Compound  System  Functional  Remark  Energy of mixing from TiSnS2Se2 and TiVS2Se2 as such sheets [meV/atom]
SnVTi2S4Se4  two-dimensional (2D) nanosheet  MACE-MPA-0 (machine-learned potential)  doubtful: the cell and its end members may not have kept one structure  38.43